Formula  Symmetry  Theory  Result
Y2Cu3Zn  #8  r²SCAN  field gradient Vzz (Zn) 3.30 ×10²¹ V/m²; field gradient's asymmetry (Zn) 0.31; quadrupole coupling size (Zn) 9.72 MHz; highest NQR line (Zn) 2.86 MHz
Sc12Cu6In  #204  r²SCAN  field gradient Vzz (Sc) -1.43 ×10²¹ V/m²; field gradient's asymmetry (Sc) 0.50; quadrupole coupling size (Sc) 7.61 MHz; highest NQR line (Sc) 1.59 MHz; field gradient Vzz (Cu) 7.56 ×10²¹ V/m²; field gradient's asymmetry (Cu) 0.95
KGe3SbO9  P-6c2  r²SCAN  field gradient Vzz (K) 2.05 ×10²¹ V/m²; field gradient's asymmetry (K) 0.00; quadrupole coupling size (K) 2.99 MHz; highest NQR line (K) 1.50 MHz; field gradient Vzz (Ge) 5.11 ×10²¹ V/m²; field gradient's asymmetry (Ge) 0.21
SrCa2Sb2  P-3m1  r2SCAN+rVV10  field gradient Vzz (Sr) 0.37 ×10²¹ V/m²; field gradient's asymmetry (Sr) 0.00; quadrupole coupling size (Sr) 2.71 MHz; highest NQR line (Sr) 0.452 MHz; field gradient Vzz (Ca) 0.81 ×10²¹ V/m²; field gradient's asymmetry (Ca) 0.00
BaRhZnGa  #160  r²SCAN  field gradient Vzz (Zn) 9.44 ×10²¹ V/m²; field gradient's asymmetry (Zn) 0.00; quadrupole coupling size (Zn) 27.9 MHz; highest NQR line (Zn) 8.36 MHz; field gradient Vzz (Ga) 13.3 ×10²¹ V/m²; field gradient's asymmetry (Ga) 0.00
TlSrUBr6  #163  r2SCAN+U  field gradient Vzz (Tl) 1.35 ×10²¹ V/m²; field gradient's asymmetry (Tl) 0.00; field gradient Vzz (Sr) 1.25 ×10²¹ V/m²; field gradient's asymmetry (Sr) 0.00; quadrupole coupling size (Sr) 9.22 MHz; highest NQR line (Sr) 1.54 MHz
TlPb8O4Br9  P4/n  r2SCAN+rVV10  field gradient Vzz (Tl) 0.165 ×10²¹ V/m²; field gradient's asymmetry (Tl) 0.00; field gradient Vzz (O) 1.55 ×10²¹ V/m²; field gradient's asymmetry (O) 0.67; quadrupole coupling size (O) 0.958 MHz; highest NQR line (O) 0.268 MHz
Cr2CoB2  Immm  r²SCAN  field gradient Vzz (Cr) -0.99 ×10²¹ V/m²; field gradient's asymmetry (Cr) 0.28; quadrupole coupling size (Cr) 3.61 MHz; highest NQR line (Cr) 1.83 MHz; field gradient Vzz (Co) -1.52 ×10²¹ V/m²; field gradient's asymmetry (Co) 0.80